Simulation summary

Task: estimate the LDA result for a sheet of Hf2SSe2Te (Pm) (1 layer).
Answer: valence band maximum below the vacuum level 5.20 eV

Task: estimate the PBE+D3(BJ) result for the (100) surface of CsKH2F4 (I422) (d_slab = 5.9 Å) (remark: doubtful: the cells may differ in a second way, such as a distortion that only some of them made, so their differences needn't come from the stated change).
Answer: valence band maximum below the vacuum level 7.72 eV